Simulation summary

compound & symmetry & system & theory & calculated direct band gap [eV] \\
\hline
CSi9 & I-4 & +1.5% shear strain between [100] and [001] & DFT (PBEsol) & 0.952 \\